Calculated properties

orthorhombic Ca<sub>2</sub>Pt<sub>3</sub>Au<sub>3</sub>Al<sub>4</sub> [Cmmm] / HSE06 (remark: doubtful: the cell and its end members may not have kept one structure) / energy of mixing from CaPt3Al2 and CaAu3Al2 in the P6/mmm structure: 25.51 meV/atom